Simulation summary

fluorite-type PtGa2(110) slab, terminated by a half-occupied layer of PtGa2, with PtGa2 beneath | DFT-r2SCAN | surface energy 1.15 J/m²
BaRhGe3(100) slab (I4mm, No. 107), BaRhGe3-terminated, with BaRhGe3 beneath | DFT-r2SCAN | surface energy 0.82 J/m²
MgAu5Ga (P4/mmm), (112) surface, ending in 2 Au over MgAuGa | DFT-r2SCAN | surface energy 0.80 J/m²
Pd4B(010) slab (C2/c, No. 15), terminated by 2 Pd, with B beneath | DFT-r2SCAN | surface energy 1.60 J/m²
Sc2MoO6(110) slab (P42/mnm, No. 136), O-terminated, with 2 O beneath | DFT-r2SCAN | surface energy 0.89 J/m²
Ba2CrO4(001) slab (P21/c, No. 14), Ba-terminated, with O, pattern: 1 of 2 that end so beneath | r²SCAN+U | surface energy 0.61 J/m²
hexagonal Laves phase YOs2(10-11) slab, terminated by a half-occupied layer of Os, with YOs beneath | DFT-r2SCAN | surface energy 2.27 J/m²
melilite-type Y2Be2GeO7(201) slab, terminated by 2 O, with O beneath | DFT-r2SCAN | surface energy 1.35 J/m²